Computed values

Task: estimate the RPBE on r2SCAN geometries result for Co replacing Pt at the coherent twin interface with (111) twin plane in platinum (Pt) (Fm-3m) (remark: not checked against measurements).
Answer: segregation energy at the site closest to the fault plane (negative = bound) 0.050 eV and E_seg at the most stable site near the fault, negative for binding -0.020 eV

Q: What does rev-vdW-DF2 give for SiH4* + F* ⟶ SiH3* + HF* over the Si-terminated tetragonal-phase MoSi2(112) slab precovered with 16.9 F atoms per nm² (slab area 1.24 × 10⁻¹⁴ cm² per cell) (remark: this method missed its lab check on clean surfaces' barriers; the surface itself rearranges; the layer rearranges into a higher form than its reference, and a lower one may exist; the layer has a lower arrangement that the search missed; the layer rearranges into a lower form than its reference; may include a further rebuilding of the surface; the barrier may be too low, as DFT didn't follow the whole path)?
A: The reverse activation barrier from the separately adsorbed products is 1.58 eV.